Computed values

r2SCAN+rVV10 predicts that Pca2₁ Hf0.5Zr0.5O2 with 18.8% Sn on the cation sites (fully relaxed Hf13Zr13Sn6O64 supercell, one special quasi-random structure) has a mean Born effective charge of Sn of 4.53 e, a mean Born effective charge of Hf of 5.21 e, a mean Born effective charge of Zr of 5.30 e and a mean Born effective charge of O of -2.56 e.

r2SCAN+rVV10 predicts that monoclinic Hf0.5Zr0.5O2 (P21/c) with 6.25% of its metal sites occupied by Sn and 3.12% of its O sites empty, the vacancies being uncompensated (fully relaxed Hf15Zr15Sn2O62 supercell, one special quasi-random structure) has a mean Born effective charge of Sn of 3.34 e, a mean Born effective charge of Hf of 5.22 e, a mean Born effective charge of Zr of 5.30 e and a mean Born effective charge of O of -2.65 e.